First-principles data

[rev-vdW-DF2//r2SCAN+rVV10] dried amorphous SiO2, with strained, exposed Si and 1.4 free OH per nm², reaction Ru(tmm)(CO)3 → Ru(tmm)(CO)2* + CO (Ru(tmm)(CO)3 = tricarbonyl(trimethylenemethane)ruthenium) at a full inhibitor layer of aniline (bound by aniline → C6H6N* + H*; 1.4 per nm²), less one molecule per cell,, 1.45 nm² cell (remark: not checked against measurements; an unconfirmed saddle; one patch of a glass that a learned potential made; the slab has a lower form): transition-state energy relative to the separated reactants = 1.21 eV, activation barrier relative to the adsorbed state = 1.77 eV, increase in TS energy caused by the inhibitor, relative to the uninhibited surface, each at its best site = -0.08 eV